Compound & Space group & System & Method & Formation enthalpy [eV] \\
\hline
Cs₂AuBr & No. 123 & neutral Br-site vacancy, Br-rich & r2SCAN+rVV10 & 4.22 \\
chalcopyrite As$_2$GeMg & - & v$_{\mathrm{Mg}}^{0}$, μ_Mg at the Mg-rich limit & r2SCAN & 3.47 \\
Ir$_4$Nb$_3$W & Pmmm & v$_{\mathrm{Nb}}^{0}$, 1a position, fractional coordinates 0, 0, 0, niobium-rich environment & r2SCAN & 2.91 \\
CaO$_{10}$V$_4$ & Pmm2 & Va$_{\mathrm{O}}^{0}$, 2g site at (0, 0.35, 0.89), under O-rich conditions & r2SCAN+U & 2.05 \\
Ni(VO)2(PO4)2·4H2O & I4/m & neutral Ni vacancy, Ni-rich & r2SCAN+U & 4.02 \\
Be$_2$CuGaTe$_4$ & I$\bar{4}$2m & v$_{\mathrm{Be}}^{0}$, μ_Be at the Be-rich limit & r2SCAN+rVV10 & 1.44 \\
monoclinic As$_2$Se$_3$ & - & v$_{\mathrm{Se}}^{0}$, 4e site (0.13, 0.62, 0.6), under Se-rich conditions & r2SCAN+rVV10 & 0.99 \\
Te2SO7 & Pmn21 & neutral S vacancy, S-rich & r2SCAN+rVV10 & 7.88 \\
Ba$_2$O$_5$W & Pnma & v$_{\mathrm{Ba}}^{0}$, 4c site (0.02, 0.25, 0.21), under Ba-rich conditions & r2SCAN & 8.56 \\
La3TiSb5 & P63/mcm & neutral Ti vacancy, Ti-rich & r2SCAN+rVV10 & 2.63 \\
TiS2 & R-3m & neutral S vacancy, S-rich & r2SCAN+rVV10 & 1.54 \\
CrB-type BV & Cmcm & Va$_{\mathrm{B}}^{0}$, μ_B at the B-rich limit & r2SCAN & 3.32 \\
CaCo2Ge2 & I4/mmm & neutral Ge vacancy, Ge-rich & r2SCAN & 2.90 \\
Ag$_2$Sr$_3$Zn$_9$ & Immm & v$_{\mathrm{Zn}}^{0}$, lattice site 8l, (x, y, z) = (0, 0.29, 0.13), zinc-rich environment & r2SCAN & 0.78 \\
Cd$_2$Pr & P6/mmm & v$_{\mathrm{Cd}}^{0}$, μ_Cd at the Cd-rich limit & r2SCAN & 1.45 \\
carlfriesite (CaO$_8$Te$_3$) & - & v$_{\mathrm{O}}^{0}$, at (0.1, 0.24, 0.12), Wyckoff 8f, μ_O at the O-rich limit & r2SCAN & 2.01 \\